Simulation summary

r2SCAN+rVV10 run on B2 RuAl in Pm-3m finished: crystal density = 8.07 g cm⁻³, cohesive energy Ec = 5.91 eV/atom, DOS at EF = 0.764 per eV per atom [experimental value: density 7.87 g/cm³ (CsCl type (B2), theoretical density)]
the study of a defect (r2SCAN, against HSE06's band edges) run on AgCuBeSiTe4 in I-4, interstitial H atom (H(i)) finished: defect formation energy E_f (EF at midgap, most favorable chemical potentials) = 1.62 eV
r2SCAN run on LiCu3S2 in Pn-3m, (221) surface plane finished: specific surface energy = 0.3 J/m^2
r2SCAN run on CaBe13 in Fm-3c finished: magnetic moment per atom = 0.0 μ_B/atom
HSE06 run on Mg2Zr5O12 in P1 finished: theoretical direct gap Eg^dir = 5.65 eV, theoretical Eg^SOC = 5.62 eV
HSE06 run on Ba2Ga6Sn9Sb2 in F-43m finished: theoretical direct gap Eg^dir = 0.94 eV
HSE06 run on MgAlTe2I in I-42d finished: theoretical direct gap Eg^dir = 2.70 eV, theoretical Eg^SOC = 2.44 eV
r2SCAN run on NaTlCu12Al16Th2O48 in F23 finished: crystal density = 6.05 g cm⁻³, energy relative to the most stable decomposition products = 25 meV/atom, cohesive energy Ec = 5.44 eV/atom
r2SCAN run on Ba6La3Cu6Ta3O25 in Pmmm finished: crystal density = 7.46 g cm⁻³, energy relative to the most stable decomposition products = 3 meV/atom, cohesive energy Ec = 5.91 eV/atom, DOS at EF = 0.09 per eV per atom
r2SCAN run on Co9Pd2Al5Te2 in I4/mmm finished: V/N = 13 Å3/atom
the study of doping limits (r2SCAN, against HSE06's band edges) run on PbMg7S8 in F-43m finished: n-type Fermi-level limit below EC = 0.88 eV
r2SCAN+rVV10 run on ordered Sn0.2Ge0.4Si0.4 in C2 finished: crystal density = 4.53 g cm⁻³, energy relative to the most stable decomposition products = 47 meV/atom, cohesive energy Ec = 4.20 eV/atom